Simulation summary

With r2SCAN+D4, we obtain for aluminum monotelluride (R3m) a LTC in the direction of easiest heat flow at room temperature from the phonon Boltzmann equation at the r2SCAN level of 25.00 W/m-K. With strained cells' levels (r2SCAN, without spin-orbit coupling), we obtain for Sr4BiNTe (I4mm) a deformation potential E_def of the valence band of 1.6 eV. Calculations on a Sr2BiVO6(130) slab (Cmc21) with r2SCAN meta-GGA yield an E_surf of 0.6 J m-2. Calculations on BiMg2O4 (Fd-3m) with r2SCAN meta-GGA yield an average volume per atom of 12 Å3/atom. Calculations on a CrCo3As4(211) slab (Pm) with r2SCAN meta-GGA yield an E_surf of 1.2 J m-2. With r2SCAN meta-GGA, we obtain for Gd3AlO (P4/mbm) (temperature: 300) a four-phonon scattering rate of heat-carrying phonons normalized to their total rate at room temperature (Boltzmann equation, r2SCAN functional) of 8.9 % and a r2SCAN BTE mean free path Λ50 at 50% thermal conductivity accumulation at room temperature of 24.8 nm. With Boltzmann equation in r2SCAN+rVV10, with Hg's mass set to 112.4, we obtain for HgZn2Te3 (Cc) (temperature: 300, mass of: Hg, mass: 112.4) an off-diagonal share of the phonon thermal conductivity at room temperature from r2SCAN Boltzmann transport with one atomic species assigned a different mass of 4.91 %, a Γ_4ph/Γ_total of heat-carrying phonons at room temperature (r2SCAN, BTE, mass of one element changed) of 26.0 %, a phonon MFP at 50% κL accumulation at room temperature from the r2SCAN BTE with the atomic mass of one element modified of 96.5 nm, a κL along a at room temperature (BTE, r2SCAN, one element's mass modified) of 2.70 W/m-K, a κL along b at room temperature (r2SCAN, phonon BTE, modified mass for one element) of 2.16 W/m-K and a phonon thermal conductivity in the c direction at room temperature from the BTE with r2SCAN force constants and one element assigned a different mass of 2.56 W/m-K. With r2SCAN+rVV10, we obtain for Ba2ZnO3 (Immm) (spin-restricted) a mass density of 6.19 g/cm³ and a cohesive energy (E_coh) of 4.82 eV/atom.